Computed values

Q: What does r²SCAN give for tetragonal Mg3Pd4Ga(101) (I4/mmm, tetragonal) (Mg-terminated, with Pd and Mg beneath and, on the other side, Pd-terminated, with Ga beneath)?
A: The average surface formation energy is 1.33 J m⁻² and the half the trace of the mean surface stress tensor (tensile positive) is 1.6 N/m.

Q: What does r²SCAN give for hexagonal CaNi2Si(10-10) (P6_3/mmc, hexagonal) (terminated by 2 Si, with CaNi2 beneath and, on the other side, CaNi2-terminated, with CaNi2 beneath)?
A: The average surface formation energy is 1.78 J m⁻² and the half the trace of the mean surface stress tensor (tensile positive) is -0.1 N/m.

Task: estimate the r²SCAN result for the (100) surface of ErZn12 (I4/mmm) (ending in Zn over Zn and 4 Zn and, on the other side, ending in ErZn4 over Zn).
Answer: average surface formation energy 1.16 J m⁻² and half the trace of the mean surface stress tensor (tensile positive) 2.1 N/m

Q: What does r²SCAN give for tetragonal V7Ge(101) (I4/mmm, tetragonal) (Ge-terminated, with V beneath and, on the other side, V-terminated, with V, V, V, V, V and V beneath)?
A: The average surface formation energy is 2.48 J m⁻² and the half the trace of the mean surface stress tensor (tensile positive) is 1.5 N/m.

Task: estimate the r²SCAN result for the (110) surface of MgGa2GeN4 (I-42m) (ending in N over 2 Ga and, on the other side, ending in MgGeN2 over N).
Answer: average surface formation energy 1.98 J m⁻², position of filled surface states above the valence band edge 0.35 eV, lowest empty surface level below the bottom of the conduction band 0.17 eV and half the trace of the mean surface stress tensor (tensile positive) -0.3 N/m

Q: What does r²SCAN give for orthorhombic TiCoNiIr(100) (Pmmm, orthorhombic) (TiNi-terminated, with CoIr beneath and, on the other side, CoIr-terminated, with TiNi beneath)?
A: The average surface formation energy is 2.86 J m⁻² and the half the trace of the mean surface stress tensor (tensile positive) is 1.8 N/m.

Q: What does r²SCAN give for the (001) surface of Nb4RhPt3 (C2/m) (ending in Nb over Pt, Nb and Rh and, on the other side, ending in Pt over Nb, Pt, Nb and Rh)?
A: The average surface formation energy is 2.66 J m⁻² and the half the trace of the mean surface stress tensor (tensile positive) is 2.1 N/m.

Q: What does r²SCAN give for orthorhombic Cu2AlS3(031) (Imm2, orthorhombic) (terminated by 3 S, with Cu2Al beneath and, on the other side, Cu2Al-terminated, with 3 S beneath)?
A: The average surface formation energy is 0.64 J m⁻² and the half the trace of the mean surface stress tensor (tensile positive) is -0.2 N/m.